Computed values

Task: estimate the DFT (PBE) result for the (100) surface of TiSiO4 (space group Pmn21) (8.5 Å film).
Answer: surface energy 1.2 J/m²

Q: What does PBE+D3(BJ) give for CuPt-ordered Ga₀.₅Al₀.₅As(112̄0) (space group R3m, no. 160) (t_film = 10.1 Å) (remark: doubtful: it includes the strain energy of another functional's geometry)?
A: The surface energy is 0.9 J/m².

Task: estimate the WC result for rutile tungsten dioxide(100) (t_film = 12.5 Å).
Answer: surface energy 1.9 J/m²

Task: estimate the DFT (PBEsol) result for MnP-type nickel monosilicide(100) (t_film = 5.1 Å).
Answer: surface energy 2.4 J/m²

Q: What does DFT (PBEsol) give for tetragonal ZrTi₂CN₂(110) (space group I4mm, no. 107) (t_film = 4.4 Å)?
A: The surface energy is 1.7 J/m².

Task: estimate the LAK result for wurtzite indium(III) antimonide(101̄0) (t_film = 4.0 Å) (remark: doubtful: it includes the strain energy of another functional's geometry).
Answer: surface energy 0.3 J/m²

Task: estimate the MEAM (force field) result for the (10-11) surface of hcp Y (space group P63/mmc) (8.2 Å film).
Answer: surface energy 1.7 J/m²

Q: What does optB88-vdW give for trigonal GaAl₂P₂As(112̄0) (space group P3m1, no. 156) (t_film = 7.8 Å) (remark: doubtful: it includes the strain energy of another functional's geometry)?
A: The surface energy is 1.0 J/m².

Task: estimate the DFT (PBEsol) result for the (001) surface of tetragonal zinc tin antimonide (ZnSnSb₂) (space group P4̄m2, no. 115) (t_film = 9.4 Å).
Answer: surface energy 0.2 J/m²

Task: estimate the PBE+D3 result for tetragonal ordered NaBr₀.₅Cl₀.₅(110) (space group P4/mmm, no. 123) (t_film = 5.8 Å) (remark: doubtful: it includes the strain energy of another functional's geometry).
Answer: surface energy 0.3 J/m²

Q: What does DFT-LDA give for α-thorium orthosilicate(110) (t_film = 5.0 Å) (remark: doubtful: it includes the strain energy of another functional's geometry)?
A: The surface energy is 1.3 J/m².

Q: What does MACE-MPA-0 (machine-learned potential) give for monoclinic NbTi₂Zr₂N₅(100) (space group C2/m, no. 12) (t_film = 4.5 Å)?
A: The surface energy is 2.5 J/m².

Task: estimate the PET-OMat-S (machine-learned potential) result for tetragonal PdNbY(110) (space group I4mm, no. 107) (t_film = 9.1 Å).
Answer: surface energy 1.1 J/m²

Task: estimate the SCAN result for theta-aluminium oxide(100) (t_film = 17.4 Å) (remark: doubtful: it includes the strain energy of another functional's geometry).
Answer: surface energy 0.9 J/m²
Experimentally, Al2O3 (phase not stated) has a mean surface energy of 0.905 J/m² (face).

Q: What does DFT (PBEsol) give for orthorhombic Ni₂Ti₂GeSi(100) (space group Pmn2₁, no. 31) (t_film = 7.3 Å) (remark: doubtful: it includes the strain energy of another functional's geometry)?
A: The surface energy is 2.6 J/m².

Task: estimate the DFT (PBE) result for the (100) surface of tetragonal zirconium orthosilicate (ZrSiO₄) (space group I4̄m2, no. 119) (t_film = 5.6 Å).
Answer: surface energy 0.6 J/m²

Q: What does PET-OMat-S (machine-learned potential) give for the (10-10) surface of TiTaN2 (space group P-3m1) (7.6 Å film)?
A: The surface energy is 1.6 J/m².

Q: What does DFT (PBE) give for C11b AlCr₂(100) (space group I4/mmm, no. 139) (t_film = 8.9 Å) (remark: doubtful)?
A: The surface energy is 2.8 J/m².

Q: What does PET-OMAD-S (machine-learned potential) give for the (10-10) surface of wurtzite AlN (space group P63mc) (10.8 Å film)?
A: The surface energy is 2.3 J/m².

Task: estimate the RPBE result for trigonal AlGaB₂N₄(112̄0) (space group P3m1, no. 156) (t_film = 5.8 Å) (remark: doubtful: it includes the strain energy of another functional's geometry).
Answer: surface energy -0.1 J/m²

Task: estimate the optB86b-vdW result for orthorhombic Al₃TaTi₂(110) (space group Pmmm, no. 47) (t_film = 4.6 Å) (remark: doubtful: it includes the strain energy of another functional's geometry).
Answer: surface energy 2.0 J/m²

Q: What does DFT (PBEsol) give for the (001) surface of neighborite (sodium magnesium fluoride) (t_film = 10.7 Å)?
A: The surface energy is 0.7 J/m².

Q: What does SevenNet-l3i5 (machine-learned potential) give for tetragonal RuHfSr₂O₆(100) (space group I4/m, no. 87) (t_film = 11.4 Å)?
A: The surface energy is 1.1 J/m².

Q: What does PBE+SOC give for orthorhombic PdPtGeSi(100) (space group Pmn2₁, no. 31) (t_film = 3.6 Å) (remark: doubtful: it includes the strain energy of another functional's geometry)?
A: The surface energy is 0.9 J/m².